formula, symmetry, theory, result
Fe2IrCl8, Cm, r2SCAN+U+rVV10, computed Eg^dir 1.03 eV; computed band gap in the presence of spin-orbit coupling 0.94 eV
ZnRh2O4, "Fd-3m, cubic", r²SCAN, Pugh's ratio B/G 3.20; longitudinal acoustic velocity 6.29 km/s; S-wave velocity VS 2.96 km/s; average acoustic velocity 3.33 km/s; Debye temperature 445 K; minimum phonon thermal conductivity 1.4 W/(m·K)
Fe2NiPt, "Pmmm, orthorhombic", r²SCAN, unscreened plasma frequency 6.34 eV; root-mean-square Fermi velocity 5.69 ×10⁵ m/s; product of electrical resistivity ρ and carrier mean free path λ 8.44 ×10⁻¹⁶ Ω m²; lowest plasma frequency ωp 6.19 eV; highest plasma frequency ωp in any direction 6.42 eV; electrical resistivity times electron mean free path (ρ·λ) for transport along the best axis 7.77 ×10⁻¹⁶ Ω m²
YFe2, I41/amd, r²SCAN, average Bader volume per Y atom 15.3 Å^3; average Bader volume per Fe atom 17.3 Å^3
CePdGa3, Cmcm, r²SCAN, "electron occupation of the 5d subshell per cerium atom 2.1; cerium 5d band centre (filled states only, Fermi level at zero) -2.54 eV; electron occupation of the 4f subshell per cerium atom 1.2; cerium 4f band centre (filled states only, Fermi level at zero) -0.40 eV; electron occupation of the 4d subshell per palladium atom 9.2; palladium 4d band centre (filled states only, Fermi level at zero) -3.63 eV"
PdNb4S8, "P6_3/mmc, hexagonal", r²SCAN, unscreened Drude plasma frequency ħω_p 2.03 eV; smallest principal value of unscreened ħω_p 1.96 eV; first (lowest) plasmon energy 21.25 eV; opaque-surface solar absorptance α_sol 62 %; luminous transmittance T_lum for a 10 nm thin film 45 %; hyperbolic spectral bandwidth Δ(ħω) 0.00 eV
Zr6RhBi, "Pm-3, cubic", r²SCAN, spectral reflectance R(λ) at 450 nm 57 %; spectral reflectance R(λ) at 550 nm 65 %; spectral reflectance R(λ) at 633 nm 71 %; spectral reflectance R(λ) at 650 nm 70 %
CsCo2PdCl8, R-3, r2SCAN+U+rVV10, effective mass of electrons 9.90 mₑ